{"formula": "ScZr2TaO", "sg": "P4/mmm, no. 123", "xc": "DFT (r2SCAN)", "states at the Fermi level per eV per atom of its element (Sc 3d)": 0.35, "states at the Fermi level per eV per atom of its element (Zr 4d)": 0.53, "states at the Fermi level per eV per atom of its element (Ta 5d)": 0.97, "states at the Fermi level per eV per atom of its element (O 2p)": 0.017}
{"formula": "HfFe4Cu", "sg": "F-43m, no. 216", "xc": "DFT (r2SCAN)", "states at the Fermi level per eV per atom of its element (Hf 5d)": 0.34, "states at the Fermi level per eV per atom of its element (Fe 3d)": 0.34, "states at the Fermi level per eV per atom of its element (Cu 3d)": 0.084}
{"formula": "La5YTe6", "sg": "C2/m, no. 12", "xc": "r2SCAN+rVV10", "states at the Fermi level per eV per atom of its element (La 5d)": 0.97, "states at the Fermi level per eV per atom of its element (La 4f)": 0.24, "states at the Fermi level per eV per atom of its element (Y 4d)": 0.88, "states at the Fermi level per eV per atom of its element (Te 5s)": 0.005, "states at the Fermi level per eV per atom of its element (Te 5p)": 0.074}
{"formula": "Pd4Cu2Ga", "sg": "P1, no. 1", "xc": "DFT (r2SCAN)", "states at the Fermi level per eV per atom of its element (Pd 4d)": 0.35, "states at the Fermi level per eV per atom of its element (Cu 3d)": 0.13, "states at the Fermi level per eV per atom of its element (Ga 4s)": 0.12, "states at the Fermi level per eV per atom of its element (Ga 4p)": 0.28}
{"formula": "Ac2AgO4", "sg": "I4/mmm, no. 139", "xc": "DFT (r2SCAN)", "states at the Fermi level per eV per atom of its element (Ag 4d)": 0.21, "states at the Fermi level per eV per atom of its element (Ac 6d)": 0.003, "states at the Fermi level per eV per atom of its element (Ac 5f)": 0.003, "states at the Fermi level per eV per atom of its element (O 2p)": 0.072}
{"formula": "SrAl3Ge3", "sg": "R-3, no. 148", "xc": "DFT (r2SCAN)", "states at the Fermi level per eV per atom of its element (Sr 4d)": 0.13, "states at the Fermi level per eV per atom of its element (Al 3p)": 0.10, "states at the Fermi level per eV per atom of its element (Ge 4s)": 0.012, "states at the Fermi level per eV per atom of its element (Ge 4p)": 0.55}
{"formula": "HfCo4Ru", "sg": "F-43m, no. 216", "xc": "DFT (r2SCAN)", "states at the Fermi level per eV per atom of its element (Hf 5d)": 0.81, "states at the Fermi level per eV per atom of its element (Co 3d)": 0.89, "states at the Fermi level per eV per atom of its element (Ru 4d)": 0.98}
{"formula": "Mg2Pt3Al5", "sg": "Cmc2_1, no. 36", "xc": "DFT (r2SCAN)", "states at the Fermi level per eV per atom of its element (Pt 5d)": 0.16, "states at the Fermi level per eV per atom of its element (Al 3p)": 0.36}